{"formula": "KBiP2S7", "sg": "P21/c", "xc": "r2SCAN+rVV10", "calculated energy gap [eV]": 2.66}
{"formula": "SrPd2InGe", "sg": "P4/nmm", "xc": "r2SCAN", "compression modulus [GPa]": 85}
{"formula": "MgMoSn4", "sg": "I4/mcm", "xc": "r2SCAN", "remark": "metallic, and in good metals electrons carry most of the heat", "B/G ratio": 1.86, "longitudinal sound velocity vL [km s⁻¹]": 4.17, "transverse sound velocity [km s⁻¹]": 2.34, "mean acoustic wave velocity [km s⁻¹]": 2.60, "θD [K]": 273, "minimum lattice thermal conductivity κ_min [W/m-K]": 0.61}
{"formula": "NaTiGe(PO4)3", "sg": "R-3", "xc": "r2SCAN", "ab-plane effective electron mass [mₑ]": 36}
{"formula": "Li2CaCdSb2", "sg": "Pmc21", "xc": "r2SCAN shifted to the HSE06 gap", "index of refraction for a-polarized light (589 nm)": 4.10, "nb(589 nm)": 4.31, "real part of the refractive index for E ∥ c at 589 nm": 4.01}
{"formula": "C14H24Br3CoN4", "sg": "P-1", "xc": "r2SCAN+rVV10 shifted to the HSE06 gap", "principal refractive index at 589 nm (41° from a)": 1.94, "principal refractive index at 589 nm (axis inclined 28° to c)": 2.11, "real part of the refractive index at 589 nm with the electric field 53° off the b axis": 2.29}
{"formula": "LaAg4Zn2", "sg": "I4/mmm", "xc": "r2SCAN", "ρλ figure of merit along the worst transport axis [×10⁻¹⁶ Ω m²]": 14.7}
{"formula": "Mn2CrSe3S", "sg": "Cm", "xc": "r2SCAN", "manganese 3d occupation number per atom": 5.3, "EF-referenced center of mass of the occupied Mn 3d partial DOS [eV]": -3.36, "chromium 3d occupation number per atom": 4.8, "EF-referenced center of mass of the occupied Cr 3d partial DOS [eV]": -2.48, "selenium 4p occupation number per atom": 4.7, "EF-referenced center of mass of the occupied Se 4p partial DOS [eV]": -3.23}
{"formula": "Ca2LaGeN", "sg": "P4/mmm", "xc": "r2SCAN", "volume [A^3/atom]": 23.1}
{"formula": "Ti3WNi2", "sg": "P4/mmm", "xc": "r2SCAN", "Re εr at 633 nm wavelength": 0.41, "imaginary part of the relative permittivity at 633 nm": 25}
{"formula": "Sc4AgZn3", "sg": "R-3m", "xc": "r2SCAN", "Sc–Zn nearest-neighbor distance [Å]": 2.86, "Sc–Ag nearest-neighbor distance [Å]": 2.92}
{"formula": "MgPd4In3", "sg": "I4/mmm", "xc": "r2SCAN", "compression modulus [GPa]": 127}